First-principles data

In experiments on unstrained MgSiO3 (enstatite, Pbca), the band gap is 8.8 eV (300 K, normal-incidence specular reflectance). Calculations on MgSiO3 [No. 161] (uniaxially strained by -2.4% along [1-100], zero transverse strain) with HSE06@PBE yield a computed minimum direct band gap of 7.896 eV.

With DFT (PBEsol), we obtain for Zn6PAs3 [No. 166] a density of states at the Fermi energy of 0.183 states/eV per atom.

Calculations on α-cristobalite GeO2 (uniaxially strained by +1% along [110], zero transverse strain) with SevenNet-0 (machine-learned potential) yield a strain energy of 0.162 meV/atom and a uniaxial stress (tension positive) of 0.334 GPa.

With SevenNet-l3i5 (machine-learned potential), we obtain for SnZnO3 [No. 155] a bulk modulus of 151 GPa.